Relaxed structures from a DFT study of these cases:
- an O vacancy with added H near the interface of amorphous HfO2 on monolayer MoS2
- an O vacancy near the interface of amorphous HfO2 on monolayer MoS2

They can include metastable forms and reference structures, such as a clean host or a free molecule. Learned potentials proposed many of the starting structures, and made any amorphous part.

A periodic cell (H9Hf46Mo16O95S32, charge -3), relaxed in r2SCAN+rVV10:
198
Lattice="12.6898 0 0 0 10.9897 0 0 0 19.6023" pbc="T T T"
S 9.575 4.169 1.438
S 0.134 9.796 1.408
S 6.336 9.842 1.424
S 7.921 1.513 1.532
S 11.149 1.512 1.541
S 0.052 4.242 1.542
S 1.64 7.004 1.536
S 11.112 6.993 1.522
S 9.548 9.743 1.51
S 1.634 1.54 1.565
S 4.787 1.552 1.588
S 3.233 4.287 1.602
S 6.378 4.276 1.569
S 8.005 7.043 1.568
S 4.787 7.065 1.607
S 3.241 9.786 1.556
Mo 11.29 8.918 3.008
Mo 0.038 0.54 3.078
Mo 6.352 0.528 3.121
Mo 3.205 0.621 3.123
Mo 9.54 0.588 3.057
Mo 11.1 3.344 3.107
Mo 1.639 3.37 3.139
Mo 8.018 3.379 3.093
Mo 9.558 5.896 3.067
Mo 0.034 6.096 3.07
Mo 3.194 6.108 3.142
Mo 6.402 6.114 3.11
Mo 1.606 8.856 3.068
Mo 4.896 8.939 3.127
Mo 7.79 8.964 3.072
Mo 4.807 3.375 3.154
S 11.089 7.046 4.532
S 9.567 9.684 4.521
S 7.975 1.519 4.649
S 1.596 7.03 4.65
S 8.035 7.056 4.591
S 3.205 9.759 4.65
S 1.587 1.503 4.653
S 4.796 1.525 4.689
S 11.085 1.481 4.656
S 0.012 4.288 4.655
S 3.228 4.293 4.728
S 6.422 4.29 4.677
S 4.826 7.053 4.671
S 0.091 9.741 4.668
S 9.559 4.2 4.75
S 6.382 9.802 4.825
H 11.582 7.391 6.546
H 8.964 10.122 6.577
H 6.056 6.535 6.817
H 8.907 3.377 7.1
H 2.311 1.992 7.343
O 12.159 7.479 7.341
O 9.077 10.718 7.338
O 11.826 10.684 7.336
Hf 10.608 1.206 7.405
O 11.989 2.56 7.505
O 1.512 4.67 7.646
O 6.518 6.304 7.631
O 3.562 6.63 7.593
O 5.167 3.747 7.775
O 8.858 2.844 7.921
O 4.191 9.76 7.892
O 1.82 9.739 8.031
Hf 3.537 4.743 8.193
O 5.01 1.062 8.286
Hf 3.007 0.451 8.389
O 10.982 4.946 8.404
Hf 12.558 9.257 8.382
Hf 0.914 2.871 8.522
Hf 0.026 5.827 8.53
O 7.456 8.959 8.492
Hf 6.496 2.597 8.625
Hf 3.173 8.168 8.685
Hf 5.892 10.205 8.83
O 1.238 7.445 9.117
O 7.383 0.663 9.213
O 1.037 1.052 9.291
Hf 7.11 7.047 9.283
Hf 9.024 10.049 9.345
O 10.314 0.748 9.37
O 9.014 6.373 9.403
O 10.618 8.819 9.403
O 2.911 3.127 9.515
O 7.362 4.363 9.563
Hf 9.505 4.35 9.594
O 5.188 8.027 9.617
O 0.582 4.228 10.013
O 3.559 5.537 10.101
O 3.097 0.098 10.335
O 12.079 6.509 10.414
O 0.35 9.649 10.359
O 5.858 2.504 10.511
O 11.056 3.171 10.591
O 2.97 8.229 10.83
O 8.335 8.486 10.829
O 5.707 10.536 10.779
Hf 10.107 7.319 10.921
O 8.477 2.621 10.991
O 6.422 6.185 11.112
Hf 1.071 0.437 11.211
Hf 0.777 7.872 11.193
Hf 10.219 1.526 11.274
Hf 4.523 6.855 11.337
O 8.777 10.889 11.278
Hf 7.018 1.038 11.409
Hf 2.756 3.982 11.375
O 10.141 5.309 11.386
Hf 6.732 4.127 11.548
Hf 12.072 4.675 11.678
Hf 3.971 10.089 11.867
O 1.397 5.479 11.97
O 1.687 2.253 12.058
O 11.533 8.208 12.12
O 11.948 0.71 12.166
O 4.733 4.31 12.196
O 5.195 8.533 12.47
O 1.994 10.201 12.499
Hf 8.144 9.249 12.747
O 6.739 2.404 13.025
O 8.096 4.63 13.026
O 9.176 7.353 12.98
O 4.447 0.516 13.081
O 1.384 7.865 13.064
O 3.646 6.553 13.185
O 7.056 10.858 13.179
O 9.704 1.656 13.268
O 12.217 3.542 13.358
O 9.843 9.79 13.5
O 2.667 4 13.627
O 12.078 6.109 13.646
Hf 1.685 6.053 14.015
Hf 11.065 0.329 14.133
Hf 1.226 2.562 14.135
Hf 10.941 7.914 14.068
O 5.921 5.921 14.158
Hf 8.429 2.97 14.294
Hf 4.963 7.74 14.349
Hf 4.525 4.452 14.43
Hf 7.961 6.241 14.392
O 7.108 8.273 14.394
Hf 1.506 9.419 14.409
Hf 5.812 0.83 14.475
O 12.152 9.563 14.52
O 1.609 0.509 14.651
O 3.464 9.058 14.844
O 4.679 2.466 15.078
O 9.905 6.137 15.133
Hf 11.464 4.745 15.194
O 12.341 1.73 15.324
O 0.835 4.53 15.318
O 10.092 3.232 15.44
O 1.244 7.503 15.402
O 7.706 4.49 15.496
O 3.305 5.752 15.483
O 7.433 1.736 15.551
O 5.616 10.224 15.669
O 10.094 0.489 15.8
O 9.85 8.662 15.867
O 2.155 2.571 16.081
O 11.891 6.499 16.442
O 5.146 7.72 16.354
O 5.19 4.468 16.536
O 7.762 6.872 16.463
O 1.544 9.645 16.641
Hf 1.186 0.689 16.71
Hf 6.999 8.821 16.659
Hf 3.82 9.482 16.872
Hf 11.127 2.04 17.044
Hf 4.133 2.449 17.061
O 11.736 4.038 17.149
Hf 10.074 7.08 17.13
O 8.002 10.479 17.089
O 3.252 0.501 17.244
Hf 1.126 3.954 17.304
Hf 7.122 5.016 17.347
Hf 0.726 7.7 17.286
O 11.984 0.082 17.37
Hf 10.163 10.149 17.389
Hf 3.714 5.956 17.457
Hf 7.635 1.475 17.554
O 1.528 5.892 17.837
O 2.959 7.879 17.773
O 5.685 1.576 17.855
O 11.496 8.447 17.917
O 0.448 2.169 17.984
O 3.147 3.968 18.018
O 7.79 3.368 18.062
O 5.561 9.31 18.137
O 9.663 1.19 18.172
O 9.066 5.618 18.206
O 8.814 8.477 18.239
O 5.569 5.968 18.497
H 9.417 4.962 18.832
H 5.766 9.815 18.948
H 8.679 8.296 19.185
H 5.628 6.421 19.36

A periodic cell (H9Hf46Mo16O95S32, charge -3), relaxed in r2SCAN+rVV10:
198
Lattice="12.6898 0 0 0 10.9897 0 0 0 19.6023" pbc="T T T"
S 1.815 1.724 1.385
S 11.271 1.746 1.426
S 0.218 4.432 1.435
S 1.815 7.196 1.45
S 11.318 7.185 1.419
S 0.26 9.985 1.391
S 3.417 9.953 1.449
S 9.726 9.996 1.428
S 8.095 1.745 1.499
S 4.961 1.764 1.514
S 3.44 4.513 1.486
S 6.558 4.494 1.536
S 9.724 4.453 1.493
S 8.104 7.229 1.506
S 6.538 10.015 1.532
S 4.97 7.259 1.567
Mo 0.186 0.87 2.929
Mo 11.351 9.064 2.929
Mo 3.336 0.781 2.975
Mo 9.723 0.83 3.005
Mo 1.865 3.541 2.952
Mo 11.311 3.525 3.026
Mo 0.224 6.268 2.982
Mo 9.714 6.308 3.011
Mo 1.831 9.04 2.984
Mo 8.149 9.074 3.032
Mo 6.534 0.844 3.081
Mo 4.965 3.596 3.08
Mo 8.143 3.578 3.067
Mo 3.376 6.306 3.067
Mo 6.557 6.322 3.099
Mo 4.957 9.084 3.086
H 1.875 1.772 3.856
S 0.27 4.407 4.548
S 11.327 7.232 4.48
S 0.261 10.031 4.48
S 9.799 9.96 4.505
S 4.869 1.723 4.602
S 8.162 1.743 4.625
S 11.344 1.703 4.61
S 3.342 4.451 4.626
S 6.561 4.482 4.643
S 9.758 4.484 4.595
S 1.76 7.223 4.567
S 4.947 7.238 4.648
S 8.17 7.251 4.612
S 3.312 10.02 4.603
S 6.565 9.991 4.629
H 11.523 7.78 6.455
H 8.705 9.96 6.666
S 2.304 2.239 6.784
H 8.697 3.33 7.124
O 11.757 10.654 7.243
H 6.108 5.365 7.336
O 12.065 7.726 7.267
Hf 10.48 1.088 7.36
O 8.942 10.591 7.353
O 6.559 6.203 7.529
O 3.393 6.426 7.64
O 11.709 2.527 7.663
O 5.185 3.784 7.822
O 8.66 2.77 7.919
O 4.159 9.671 7.904
O 1.188 4.744 8.019
O 1.804 9.71 7.98
Hf 3.357 4.479 8.167
O 5.017 0.983 8.281
Hf 2.978 0.424 8.357
O 10.844 4.923 8.368
Hf 12.439 6.028 8.37
O 7.388 8.833 8.533
Hf 12.582 9.397 8.479
Hf 0.673 2.8 8.623
Hf 3.106 8.052 8.649
Hf 6.438 2.506 8.664
Hf 5.844 10.107 8.862
O 1.093 7.509 9.066
O 7.338 0.567 9.251
O 10.246 0.639 9.338
O 0.9 0.911 9.286
Hf 6.999 6.882 9.266
O 8.944 6.33 9.424
Hf 8.957 9.939 9.391
O 10.58 8.75 9.452
O 2.859 2.944 9.566
Hf 9.41 4.297 9.62
O 7.281 4.351 9.595
O 5.092 7.858 9.591
O 3.464 5.354 10.121
O 3.044 0.019 10.336
O 12.034 6.346 10.353
O 5.798 2.43 10.541
O 10.946 3.132 10.549
O 0.647 3.696 10.494
O 0.322 9.575 10.475
O 2.891 8.096 10.8
O 5.678 10.422 10.8
Hf 10.031 7.248 10.939
O 8.301 8.433 10.878
O 8.408 2.548 10.966
O 6.35 6.125 11.142
Hf 1.066 0.378 11.244
Hf 10.17 1.462 11.241
Hf 0.738 7.716 11.195
Hf 4.414 6.695 11.335
O 8.738 10.831 11.299
Hf 6.962 0.96 11.429
Hf 2.559 3.852 11.364
O 10.063 5.242 11.405
Hf 6.652 4.064 11.584
Hf 12.007 4.598 11.74
Hf 3.912 10.002 11.861
O 1.305 5.532 11.959
O 11.505 8.052 12.119
O 11.904 0.681 12.153
O 1.797 2.034 12.248
O 4.714 4.28 12.269
O 5.098 8.426 12.466
O 1.987 10.145 12.551
Hf 8.115 9.199 12.774
O 4.454 0.437 13.046
O 6.709 2.343 13.036
O 8.035 4.584 13.043
O 9.133 7.297 13.015
O 1.332 7.826 13.083
O 9.671 1.623 13.247
O 3.589 6.473 13.232
O 7.036 10.805 13.212
O 12.206 3.467 13.39
O 9.837 9.731 13.484
O 2.564 3.996 13.628
O 12.033 6.035 13.7
Hf 1.615 6.003 14.031
Hf 11.031 0.292 14.12
Hf 10.909 7.858 14.073
Hf 1.216 2.477 14.19
O 5.873 5.871 14.234
Hf 8.398 2.926 14.281
Hf 4.445 4.414 14.415
Hf 7.913 6.191 14.412
Hf 4.907 7.683 14.351
O 7.059 8.229 14.406
Hf 1.465 9.362 14.432
Hf 5.756 0.789 14.471
O 12.111 9.519 14.518
O 1.597 0.43 14.727
O 3.414 8.987 14.886
O 4.606 2.42 15.072
Hf 11.425 4.688 15.245
O 9.864 6.086 15.158
O 12.308 1.647 15.341
O 0.787 4.477 15.38
O 1.168 7.447 15.43
O 7.393 1.701 15.532
O 10.058 3.166 15.45
O 7.692 4.438 15.519
O 3.246 5.698 15.524
O 5.567 10.197 15.683
O 10.048 0.431 15.793
O 9.8 8.616 15.866
O 2.119 2.508 16.128
O 5.119 7.707 16.376
O 11.838 6.417 16.509
O 7.716 6.832 16.48
O 5.145 4.391 16.576
Hf 6.949 8.786 16.64
O 1.501 9.572 16.697
Hf 1.154 0.613 16.758
Hf 3.777 9.415 16.896
Hf 11.093 1.974 17.051
Hf 4.096 2.392 17.071
Hf 10.018 7.035 17.132
O 7.946 10.442 17.113
O 11.677 3.966 17.198
O 3.217 0.438 17.289
Hf 1.075 3.891 17.349
Hf 7.06 4.968 17.345
Hf 0.679 7.637 17.316
O 11.932 0.02 17.397
Hf 10.117 10.097 17.381
Hf 7.608 1.452 17.51
Hf 3.653 5.876 17.485
O 5.663 1.496 17.845
O 2.928 7.806 17.801
O 1.481 5.83 17.889
O 11.448 8.404 17.92
O 0.398 2.1 18.012
O 7.727 3.335 18.103
O 3.099 3.892 18.051
O 9.613 1.151 18.174
O 9.001 5.596 18.236
O 8.783 8.449 18.247
O 5.534 9.282 18.18
O 5.517 5.947 18.505
H 9.371 4.913 18.816
H 5.741 9.998 18.797
H 8.632 8.219 19.178
H 5.603 6.551 19.265

A periodic cell (H9Hf46Mo16O95S32, charge -3), relaxed in r2SCAN+rVV10:
198
Lattice="12.6898 0 0 0 10.9897 0 0 0 19.6023" pbc="T T T"
S 11.388 1.707 1.424
S 0.353 4.383 1.438
S 11.447 7.15 1.426
S 0.387 9.941 1.401
S 9.846 9.96 1.433
S 1.917 1.683 1.467
S 5.079 1.732 1.536
S 8.205 1.718 1.509
S 9.841 4.422 1.48
S 3.562 4.491 1.495
S 6.68 4.471 1.548
S 1.945 7.161 1.465
S 8.233 7.205 1.52
S 3.537 9.939 1.476
S 6.654 9.988 1.548
S 5.093 7.23 1.594
Mo 11.475 9.029 2.942
Mo 0.267 0.805 2.953
Mo 3.465 0.765 3.002
Mo 9.838 0.801 3.008
Mo 2.019 3.519 2.963
Mo 11.418 3.49 3.023
Mo 0.351 6.229 2.985
Mo 9.841 6.265 3.016
Mo 1.955 9.002 3.002
Mo 8.274 9.051 3.043
Mo 6.654 0.817 3.101
Mo 5.087 3.575 3.096
Mo 8.271 3.554 3.074
Mo 3.496 6.27 3.094
Mo 6.692 6.291 3.112
Mo 5.082 9.058 3.108
S 0.39 4.354 4.526
S 11.456 7.194 4.489
S 9.922 9.934 4.516
S 0.383 9.98 4.51
S 4.995 1.71 4.628
S 8.296 1.722 4.642
S 11.447 1.672 4.613
S 9.883 4.451 4.605
S 1.873 7.184 4.581
S 8.306 7.224 4.619
S 3.428 10.001 4.615
S 6.692 9.965 4.646
S 3.47 4.413 4.665
S 6.691 4.452 4.657
S 5.08 7.206 4.665
H 1.649 1.629 5.505
H 11.593 7.419 6.498
S 2.331 2.057 6.632
H 8.549 10.051 6.646
H 5.925 6.515 6.847
H 8.694 3.328 7.116
Hf 10.482 1.076 7.305
O 8.931 10.609 7.331
O 11.744 10.603 7.279
O 12.068 7.467 7.362
O 3.47 6.546 7.546
O 11.754 2.491 7.597
O 6.457 6.252 7.608
O 1.307 4.686 7.718
O 5.092 3.69 7.787
O 8.668 2.783 7.923
O 4.114 9.636 7.926
O 1.742 9.624 8.028
Hf 3.4 4.639 8.092
O 4.936 0.951 8.308
Hf 2.927 0.307 8.367
O 10.89 4.867 8.448
Hf 12.475 9.23 8.416
Hf 0.712 2.824 8.539
Hf 12.576 5.833 8.547
O 7.349 8.882 8.502
Hf 6.39 2.522 8.633
Hf 3.094 8.033 8.712
Hf 5.792 10.115 8.899
O 7.287 0.575 9.246
O 1.136 7.396 9.157
O 10.204 0.671 9.309
O 0.946 0.988 9.273
Hf 7.006 6.955 9.295
O 2.777 3.048 9.425
O 8.924 6.31 9.416
O 10.528 8.758 9.421
Hf 8.92 9.973 9.358
O 7.248 4.332 9.583
Hf 9.391 4.276 9.622
O 5.087 7.918 9.641
O 3.428 5.48 10.022
O 0.553 4.132 10.129
O 3.006 0.004 10.346
O 11.97 6.447 10.448
O 0.263 9.592 10.382
O 5.758 2.443 10.523
O 10.977 3.114 10.593
O 8.237 8.431 10.838
O 5.625 10.464 10.836
Hf 10.003 7.258 10.94
O 2.877 8.127 10.875
O 8.399 2.562 10.959
O 6.34 6.141 11.144
Hf 1 0.378 11.208
Hf 10.145 1.451 11.233
Hf 0.688 7.802 11.227
Hf 2.546 3.941 11.281
O 8.7 10.829 11.283
Hf 6.939 0.989 11.415
O 10.029 5.241 11.408
Hf 4.409 6.705 11.374
Hf 6.605 4.084 11.549
Hf 11.962 4.631 11.711
Hf 3.866 9.988 11.88
O 1.295 5.502 11.976
O 11.859 0.652 12.149
O 1.607 2.187 12.058
O 4.6 4.372 12.139
O 11.434 8.16 12.132
O 5.101 8.435 12.468
O 1.895 10.144 12.518
Hf 8.049 9.207 12.753
O 6.63 2.373 13.011
O 7.985 4.591 13.022
O 9.082 7.309 12.988
O 4.34 0.415 13.107
O 1.277 7.826 13.102
O 9.619 1.622 13.235
O 6.979 10.828 13.193
O 3.546 6.506 13.257
O 12.141 3.493 13.369
O 9.749 9.748 13.506
O 2.552 3.971 13.595
O 11.975 6.058 13.66
Hf 1.581 6.008 14.038
Hf 10.97 0.298 14.125
Hf 1.149 2.514 14.141
Hf 10.848 7.882 14.074
O 5.824 5.881 14.185
Hf 8.345 2.936 14.266
Hf 4.4 4.432 14.421
Hf 7.868 6.196 14.395
Hf 4.882 7.714 14.363
O 7.025 8.236 14.405
Hf 1.412 9.378 14.433
Hf 5.703 0.787 14.469
O 12.056 9.532 14.528
O 1.532 0.465 14.666
O 3.371 9.009 14.864
O 4.577 2.44 15.058
O 9.811 6.1 15.141
Hf 11.37 4.704 15.215
O 12.255 1.68 15.32
O 0.737 4.482 15.338
O 10.002 3.186 15.428
O 1.141 7.458 15.43
O 7.35 1.702 15.513
O 7.63 4.447 15.499
O 3.184 5.671 15.526
O 5.531 10.182 15.671
O 10 0.45 15.796
O 9.748 8.628 15.869
O 2.068 2.532 16.087
O 5.07 7.701 16.377
O 11.793 6.446 16.472
O 7.67 6.833 16.471
O 5.096 4.418 16.551
Hf 1.106 0.645 16.719
Hf 6.916 8.787 16.66
O 1.458 9.6 16.665
Hf 3.734 9.433 16.887
Hf 11.046 1.992 17.044
Hf 4.045 2.409 17.051
Hf 9.975 7.045 17.128
O 7.91 10.447 17.1
O 3.172 0.458 17.244
O 11.636 3.988 17.166
Hf 1.031 3.908 17.328
Hf 7.021 4.976 17.343
Hf 0.633 7.655 17.311
O 11.895 0.038 17.371
Hf 10.077 10.111 17.392
Hf 7.565 1.454 17.497
Hf 3.61 5.89 17.489
O 5.615 1.514 17.806
O 2.876 7.826 17.779
O 1.43 5.847 17.867
O 11.4 8.415 17.913
O 0.359 2.118 17.985
O 3.049 3.907 18.034
O 7.697 3.336 18.071
O 9.575 1.158 18.166
O 8.96 5.601 18.228
O 8.729 8.455 18.245
O 5.489 9.286 18.174
O 5.473 5.933 18.505
H 9.331 4.943 18.838
H 5.693 9.94 18.859
H 8.594 8.215 19.179
H 5.553 6.474 19.317

A periodic cell (H9Hf46Mo16O95S32, charge +1), relaxed in r2SCAN+rVV10:
198
Lattice="12.6898 0 0 0 10.9897 0 0 0 19.6023" pbc="T T T"
S 1.853 1.611 1.386
S 11.35 1.587 1.401
S 0.277 4.337 1.41
S 11.342 7.072 1.417
S 0.261 9.864 1.373
S 9.744 9.855 1.435
S 4.983 1.603 1.495
S 8.129 1.606 1.479
S 9.745 4.329 1.465
S 3.409 4.373 1.498
S 6.559 4.364 1.524
S 1.849 7.098 1.465
S 8.124 7.09 1.506
S 3.451 9.886 1.463
S 6.567 9.865 1.53
S 4.983 7.146 1.577
Mo 0.285 0.708 2.912
Mo 11.367 8.934 2.946
Mo 3.354 0.723 2.996
Mo 9.765 0.691 2.988
Mo 1.818 3.383 2.967
Mo 8.166 3.434 3.04
Mo 11.373 3.416 2.979
Mo 0.249 6.17 2.989
Mo 9.756 6.176 3.001
Mo 8.172 8.934 3.04
Mo 1.83 8.964 2.981
Mo 6.573 0.698 3.075
Mo 4.97 3.429 3.066
Mo 3.393 6.196 3.077
Mo 6.566 6.19 3.095
Mo 4.986 8.967 3.097
S 11.413 1.591 4.519
S 0.263 4.293 4.536
S 11.349 7.104 4.505
S 9.814 9.835 4.519
S 0.272 9.905 4.495
S 4.92 1.603 4.601
S 8.202 1.608 4.597
S 3.348 4.306 4.596
S 6.577 4.335 4.625
S 9.793 4.342 4.562
S 1.785 7.135 4.577
S 8.197 7.099 4.605
S 3.331 9.924 4.586
S 6.601 9.858 4.641
S 4.971 7.116 4.656
H 1.017 0.916 6.355
S 2.051 1.785 6.459
H 8.664 10.021 6.706
H 11.16 7.41 6.938
H 8.827 3.36 7.151
O 11.772 10.643 7.239
O 8.979 10.665 7.345
H 6.158 5.386 7.354
O 12.008 7.48 7.393
Hf 10.505 1.117 7.519
O 11.804 2.542 7.499
O 6.557 6.254 7.525
O 3.45 6.592 7.561
O 5.136 3.805 7.744
O 1.39 4.678 7.653
O 8.757 2.76 7.913
O 4.131 9.736 7.904
O 1.759 9.717 8.023
Hf 3.423 4.716 8.207
O 4.961 1.037 8.272
Hf 2.959 0.41 8.424
O 10.904 4.935 8.414
Hf 12.493 9.266 8.416
Hf 0.736 2.865 8.535
O 7.387 8.909 8.495
Hf 6.414 2.551 8.648
Hf 12.634 5.827 8.59
Hf 3.103 8.13 8.681
Hf 5.825 10.151 8.88
O 1.139 7.472 9.099
O 7.314 0.624 9.234
O 0.935 1.04 9.284
Hf 7.027 6.963 9.256
O 10.294 0.657 9.411
O 2.793 3.048 9.409
O 8.948 6.359 9.431
O 10.547 8.791 9.409
Hf 8.935 9.981 9.413
O 7.292 4.349 9.546
Hf 9.441 4.333 9.635
O 5.115 7.969 9.59
O 0.51 4.229 10.022
O 3.476 5.479 10.087
O 3.011 0.079 10.378
O 0.261 9.654 10.368
O 5.774 2.485 10.512
O 12.025 6.494 10.469
O 11.003 3.134 10.588
O 2.899 8.183 10.822
O 5.624 10.509 10.805
O 8.283 8.482 10.855
O 8.412 2.607 10.988
Hf 10.041 7.292 10.956
O 6.35 6.163 11.095
Hf 0.997 0.427 11.22
Hf 0.706 7.886 11.212
Hf 10.157 1.509 11.317
Hf 4.444 6.814 11.348
O 8.715 10.882 11.303
Hf 6.945 1.019 11.425
Hf 2.682 3.925 11.372
O 10.078 5.274 11.399
Hf 6.658 4.114 11.549
Hf 12.015 4.647 11.715
Hf 3.885 10.06 11.905
O 1.355 5.409 11.985
O 1.612 2.236 12.051
O 11.465 8.216 12.139
O 11.882 0.689 12.199
O 4.66 4.315 12.18
O 5.118 8.49 12.467
O 1.894 10.152 12.498
Hf 8.09 9.241 12.772
O 6.664 2.4 13.017
O 8.023 4.626 13.02
O 9.117 7.336 12.991
O 4.356 0.508 13.09
O 1.311 7.82 13.073
O 3.585 6.524 13.207
O 6.979 10.842 13.179
O 9.647 1.641 13.287
O 12.146 3.497 13.378
O 9.785 9.777 13.531
O 2.624 3.949 13.622
O 12.006 6.066 13.625
Hf 1.635 6.011 14.015
Hf 1.172 2.529 14.147
Hf 10.891 7.889 14.076
Hf 11.014 0.302 14.156
O 5.859 5.899 14.18
Hf 8.376 2.969 14.272
Hf 4.469 4.419 14.43
Hf 7.899 6.228 14.393
Hf 4.902 7.718 14.353
O 7.045 8.264 14.407
Hf 1.44 9.387 14.412
Hf 5.735 0.817 14.465
O 12.089 9.533 14.565
O 1.549 0.48 14.662
O 3.409 9.047 14.829
O 4.626 2.45 15.104
O 9.836 6.113 15.137
Hf 11.402 4.719 15.189
O 0.776 4.494 15.316
O 12.291 1.702 15.354
O 1.223 7.468 15.404
O 7.374 1.727 15.512
O 10.024 3.212 15.46
O 7.653 4.471 15.5
O 3.244 5.697 15.497
O 5.561 10.217 15.668
O 10.025 0.484 15.826
O 9.765 8.659 15.884
O 2.11 2.539 16.096
O 11.83 6.508 16.395
O 5.088 7.726 16.379
O 7.693 6.867 16.479
O 5.133 4.436 16.58
Hf 6.939 8.83 16.624
Hf 1.131 0.663 16.719
O 1.492 9.617 16.651
Hf 3.748 9.451 16.858
Hf 11.076 2.03 17.05
Hf 4.085 2.412 17.077
Hf 10.011 7.062 17.109
O 11.677 4.035 17.167
O 7.93 10.474 17.16
O 3.198 0.474 17.283
Hf 1.072 3.929 17.297
Hf 7.048 5.003 17.326
Hf 0.667 7.674 17.266
O 11.927 0.063 17.41
Hf 10.11 10.131 17.385
Hf 7.614 1.498 17.481
Hf 3.644 5.922 17.453
O 2.914 7.853 17.807
O 5.665 1.518 17.87
O 1.46 5.868 17.862
O 11.447 8.412 17.939
O 0.397 2.155 18.012
O 7.71 3.375 18.123
O 3.088 3.932 18.051
O 9.609 1.204 18.207
O 9.008 5.615 18.228
O 5.5 9.376 18.162
O 8.783 8.463 18.258
O 5.503 5.981 18.515
H 9.394 4.837 18.65
H 5.697 10.24 18.555
H 5.643 6.736 19.103
H 8.636 8.216 19.18
